Formula  Symmetry  System  measured  Functional  Result
tetragonal RuNb  P4/mmm  at 6 gigapascals  RuNb (β' martensite, tetragonal, P4/mmm) at ambient pressure: a = 3.106 Å (intermediate-temperature phase)  DFT (PBEsol)  cell length a 3.008 Å; unit-cell edge length c 3.340 Å; D_calc 10.66 g/cm^3; avg. NN distance r_NN 2.704 Å; distance from ruthenium to the closest atom in its first coordination shell 2.704 Å; longest Ru–X distance (X = first-shell neighbor) 3.340 Å
hexagonal Fe₂GeSi  P-6m2  (0001) biaxial strain, ε = +2%  -  DFT (PBEsol)  cell length a 4.966 Å; unit-cell edge length c 7.577 Å; D_calc 6.540 g/cm^3; avg. NN distance r_NN 2.380 Å; distance from germanium to the closest atom in its first coordination shell 2.402 Å; longest Ge–X distance (X = first-shell neighbor) 2.483 Å